crystal & system & method & remark & H-O distance at the transition state (a bond that the reaction forms) [Å] & Si-O distance at the transition state (a bond that the reaction forms) [Å] & O-H distance at the transition state (a bond that the reaction breaks) [Å] & Si-O distance at the transition state (a bond that the reaction breaks) [Å] & lower bound on the transition state's imaginary frequency [cm-1] & zero-point correction to the transition-state energy (relative to the separated reactants) [eV] \\
\hline
amorphous SiO$_{2}$ surface bearing 4.1 OH groups per nm² & reaction O-H* + Si(nPr)(OMe)3 → O-Si(nPr)(OMe)2* + MeOH (Si(nPr)(OMe)3 = trimethoxy(propyl)silane), 1.45 nm² supercell & r2SCAN+rVV10 & one patch of a glass that a learned potential made; the slab has a lower form & 1.08 & 2.09 & 1.36 & 1.78 & 345 & 0.03 \\